1. strontium copper oxide (Sr2Cu3O5) [Cmmm], In on the Cu site (site 1 of 2), 1 out of 12: GAM (remark: doubtful: it includes the strain energy of another functional's geometry) substitution energy E_sub -1.33 eV
2. Ge7S2Se3Te2 [Cm]: DFT-LDA calculated occupied-unoccupied gap 0.112 eV
3. Ta3TeI7 [P63mc], freestanding sheet, 2 monolayers: r2SCAN+D3(BJ)+SOC energy of cleavage 0.33 J/m²
4. HBiSe2O6 [Cmc21], neutral Bi-on-Se antisite (site 2 of 2), 60-atom supercell: r2SCAN+D3(BJ) total spin moment m_s of the cell 1 μ_B, largest single-site spin moment (m_max) 0.186 μ_B
5. SnSTe [P21/m]: HSE06 hybrid DFT density of states within about 0.4 eV of the Fermi energy 0.185 states/eV per atom
6. La2Pt6Zn [P-3m1]: BEEF-vdW density of states within about 0.2 eV of the Fermi energy 0.342 states/eV per atom
7. Sr-Mg-Sn compound SrMg2Sn2 [P4/nmm]: SG4 density of states within about 0.4 eV of the Fermi energy 0.239 states/eV per atom
8. strontium ruthenium oxide (SrRu2O6) [P63/mcm], (10-11)-oriented surface, 4.1 Å slab: HSE06 hybrid DFT CBM depth below vacuum 5.50 eV
9. beryllium zinc telluride (BeZn2Te3) [Imm2], (100)-oriented surface, 8.4 Å slab: r2SCAN meta-GGA calculated band-gap energy 2.43 eV
10. scandium palladium arsenide (ScPd7As2) [I4/mmm], (100)-oriented surface, 8.0 Å slab: HISS density of states within about 0.2 eV of the Fermi energy 0.318 states/eV per atom
11. NbO2I [Pnma]: rev-vdW-DF2 formation energy -2.28 eV per atom
12. Y-Sc-Hf-Ir compound YSc2Hf3Ir6 [Immm]: HSE06 hybrid DFT formation energy -1.07 eV per atom
13. fluorite-type PtAl2, (311)-oriented surface, 14.2 Å slab: r2SCAN meta-GGA workfunction 4.41 eV
14. Ta3GeSi5 [C2], (001)-oriented surface, 13.2 Å slab: rev-vdW-DF2 workfunction 4.71 eV
15. Al5P4As [Cm]: HISS calculated minimum direct band gap 2.842 eV
16. scheelite-type CaMoO4, Lu on the Mo site, 25% Lu substitution: HISS calculated occupied-unoccupied gap 0.810 eV, total spin moment m_s of the cell 3 μ_B, largest single-site spin moment (m_max) 0.860 μ_B